We ran HSE06 on O_i in the interfacial region of SiO2 on Si(110) (0.3 Å into the Si from interface 1, bonded to 3 Si at charge +2, bonded to 2 Si at charge 0) (remark: one site in one model; a metastable level; its depth differs with its charge; this method missed its lab check) and found that its transition level above valence band of Si (+2/+1) is 0.15 eV, its transition level below conduction band of Si (+2/+1) is 0.98 eV, its transition level above valence band of amorphous SiO2 (+2/+1) is 3.68 eV and its transition level below conduction band of amorphous SiO2 (+2/+1) is 3.79 eV.

When a Si dangling bond back-bonded to three Si atoms near the interface of a Si(001)/SiO2/Al-doped HfO2 stack (0.7 Å into the Si from interface 4, the lower (001) face of Si against SiO2) is calculated with TASK (remark: one site in one model; the same calculation in HSE06 failed its lab check), the transition level above valence band of Si (0/-1) is 0.85 eV.